First-principles data

r2SCANh run on CaAg2Se2 (space group P-3m1) finished: net moment = 0.00 μB/atom